DFT results

vdW-DF-cx predicts that Cd substituting for Au (5-fold site) in Ba2Au3CuAs4 in C222, orthorhombic (1 in 9) (remark: doubtful: it includes the strain energy of another functional's geometry) has a ΔE_sub of 0.13 eV.
MACE-MPA-0 (machine-learned potential) predicts that Cd substituting for Al in chalcopyrite lithium aluminum telluride (1 in 16) has a ΔE_sub of 0.69 eV.
HSE06 predicts that N substituting for S (site 3 of 4) in Ca2GeS4 in P21 (1 in 16) has a ΔE_sub of 3.19 eV.
HSE06 gives Sb substituting for Ge in Ni5Ge3 in P6_3/mcm, hexagonal (1 in 12) a ΔE_sub of 0.77 eV.
PBEsol gives a substitutional Ga atom in hcp titanium (1 in 36) a ΔE_sub of -1.15 eV.
MACE-MPA-0 (machine-learned potential) predicts that Cl substituting for Te in Cu3NbS2Te2 in Cmm2, orthorhombic (1 in 8) has a ΔE_sub of -0.57 eV.
PBEsol gives Ru substituting for Al in delafossite silver aluminate in R-3m, rhombohedral (1 in 7) a ΔE_sub of 6.21 eV.
PBEsol gives B substituting for N (next to 4 Hf and 2 Zr) in Hf2ZrTiN4 in P4/mmm (1 in 16) a ΔE_sub of 2.77 eV.
r²SCAN predicts that Pb substituting for Y in YScCS in R3m (1 in 13) has a ΔE_sub of 4.56 eV.
TM predicts that Hg substituting for Al in cubic titanium trialuminide (1 in 24) (remark: doubtful: it includes the strain energy of another functional's geometry) has a ΔE_sub of 0.45 eV.
HSE06+D3(BJ) predicts that Sc substituting for Ga (site 2 of 2) in γ-GaSe in R3m (1 in 14) (remark: doubtful: it includes the strain energy of another functional's geometry) has a ΔE_sub of -0.96 eV.
MACE-MPA-0 (machine-learned potential) predicts that Si substituting for C in CsPbCO3F in P-6m2, hexagonal (1 in 6) (remark: doubtful: the cell's symmetry or starting geometry may have kept it from a lower structure) has a ΔE_sub of -1.30 eV.
HSE06 gives Nb substituting for Pt in Ba4PtO6 in R-3c, rhombohedral (1 in 4) (remark: doubtful: it includes the strain energy of another functional's geometry) a ΔE_sub of -5.47 eV.
r2SCAN+D3(BJ)-ATM gives In substituting for Sn in MgCd3Sn2O8 in Imm2, orthorhombic (1 in 4) a ΔE_sub of 1.79 eV.
r²SCAN gives W substituting for Mo in ZrMo2O8 in C2/m (1 in 8) (remark: doubtful: it includes the strain energy of another functional's geometry) a ΔE_sub of -0.52 eV.
HSE06 predicts that Te substituting for S (next to 4 Ag and 2 Y) in CaYAgS3 in C2/m, monoclinic (1 in 18) (remark: doubtful: it includes the strain energy of another functional's geometry) has a ΔE_sub of 1.13 eV.